compound & symmetry & case & theory & calculated electronic band gap [eV] & measured \\
\hline
BaSrHfZrO6 & F-43m & - & PBE & 3.4 & - \\
BaAuInAs$_{2}$ & P3m1 & uniaxial ε_[0001] = +3%, ε$_{⊥}$ = 0 & optB88-vdW & 0.0 & - \\
GaAl2PAs2 & Cm & on the lattice of InAl2PAs2 & PBE+D3 & 1.2 & - \\
SnS$_{2}$ & I$\bar{4}$2d & - & GW (G₀W₀@LDA) & 3.0 & SnS2 (P-3m1): band gap 2.2 eV (n-type) \\
w-BN & P63mc & -1% biaxial strain in the (10-10) plane & non-SCC DFTB (tight binding) & 8.8 & unstrained BN (hexagonal, P63/mmc): band gap 5.9 eV (direct) \\
CrFePt2 & P4/mmm & - & PBEsol & 0.0 & - \\
CsCuI$_{3}$ & P6$_{3}$/mmc & - & MS2 & 0.0 & - \\
CoCu2Al3 & Fmm2 & - & PW91 & 0.0 & - \\
SiS2-type BeCl$_{2}$ & - & (001) biaxial strain, ε = +3.6% & GW (G₀W₀@PBE) & 9.2 & - \\
Sr3MgPtO6 & R-3c & +1.6% uniaxial strain along [1-100], other dimensions held & HSE06@PBE & 4.5 & - \\
ReMo3S6Se2 & #8 & -2.25% (100) biaxial strain, out-of-plane dimension fixed & GFN1-xTB (tight binding) & 0.0 & - \\
KScTi$_{2}$O$_{6}$ & Amm2 & - & LDA & 2.4 & - \\
ordered SnS$_{1.5}$Se$_{0.5}$ & - & 2D form, using the W$_{2}$S$_{3}$Se cell parameters & r2SCAN & 0.0 & - \\
CuO & P6$_{3}$mc & - & MS2 & 0.0 & - \\
Sc$_{4}$YN$_{5}$ & C2/m & - & PBEsol0 & 1.6 & - \\
GeHf$_{3}$O$_{8}$ & Amm2 & - & HSE06@PBE & 4.1 & - \\